The (10-10) facet of Mo4Ru in #166 was studied in r²SCAN, where its surface energy γ equals 2.89 J m⁻².